We ran PET-OMAD-S (machine-learned potential) on BaPdZnIn in No. 160 and found that its bulk modulus B$_{0}$ is 47 GPa.
We ran hybrid DFT (HSE06) on ilmenite-type MnNiO$_{3}$ (-3% biaxial strain in the (0001) plane) (remark: without LO-TO splitting) and found that its highest phonon wavenumber at q = 0 (without LO–TO splitting) is 732 cm⁻¹.
We ran DFT (r2SCAN) on Hf$_{2}$TaNi in No. 123 and found that its product of resistivity and electron mean free path along the c direction is 19.96 10⁻¹⁶ Ω m².
When LaRu$_{2}$SiAs in No. 107 is calculated with MS-B86bl, the volume is 18.0 A^3/atom.
We ran HISS on MgCdZnSe3 in Cm and found that its calculated E$_{gap}$ is 2.81 eV.
We ran PBEsol+U+SOC on Mg3ZnSe2Te2 in R3m and found that its calculated E$_{gap}$ is 1.05 eV.
When Nb6IrPd in I4/mmm is calculated with DFT-PBEsol, the formation energy from the elements is -0.20 eV/atom.
When YZnPO in No. 166 (+4.5% shear strain between [1-100] and [11-20]) is calculated with hybrid DFT (HSE06), the calculated E$_{gap}$ is 1.71 eV.